Simulation summary

| formula | symmetry | system | method | result |
|---|---|---|---|---|
| Fe5Ga | Cmmm | - | DFT (r2SCAN) | mass per unit volume 7.99 g/cm³; energy relative to competing phases 23 meV/atom; cohesive energy per atom 4.43 eV atom⁻¹; total DOS at the Fermi energy 0.52 per eV per atom |
| CuGeAsTe | Pca21 | (010) surface | r2SCAN+rVV10 | E_surf 0.4 J m-2 |
| CuGa3As2Se2 | No. 115 | - | DFT (r2SCAN) | mass per unit volume 5.40 g/cm³; energy relative to competing phases 9 meV/atom; cohesive energy per atom 3.41 eV atom⁻¹ |
| α-Cs2MoO4 | Pnma | interstitial H | r2SCAN, against HSE06's band edges | donor energy level below the bottom of the conduction band 1.65 eV; ionisation energy of the defect's deepest level with respect to the closer band edge 1.65 eV; acceptor level above the VBM 4.53 eV; formation energy of interstitial H⁺ with the Fermi level at the valence band maximum (H2 gas reference) -2.46 eV |
| Ti10O13 | C2/m | (10-1) surface | DFT (r2SCAN) | E_surf 1.2 J m-2 |
| Gd3InO6 | Ia-3 | ion: H, by: interstitial, directions: 3 | a learned potential (on structures that it relaxed and DFT didn't) | energy barrier for interstitial hydrogen migration in three dimensions from a machine-learned interatomic potential 0.921 eV |
| In2SeS2 | No. 141 | - | DFT (r2SCAN) | volume 25 Å³ per atom |
| ZnCo3Fe8O16 | No. 1 | - | DFT (r2SCAN) | K_0 191 GPa |